Calculated properties

Task: estimate the a mean-field microkinetic model on r2SCAN+rVV10//rev-vdW-DF2 (worse than guessing on published processes) result for thermal ALD of PtSi on Si-terminated PtSi(011) (b < a < c setting) using PtCl₂(CO)₂ followed by SiH₃CH₃ (doses: 10 Pa for 2 s then 100 Pa for 10 s, with 5 s purges) (remark: this model missed its lab check; growth from the precursor alone may be false; the model has no sink for the precursor's carbon, so any that stays limits growth; some by-products' volatility is assumed; saturation is unsure, as dense layers rebuild the surface; no growth of PtSi, with solid C favoured; that may be false, as this functional puts deposition too far uphill; not yet steady).
Answer: net Pt growth per cycle at 200 °C 0.00 atoms/nm² and net Si growth per cycle at 200 °C 0.00 atoms/nm²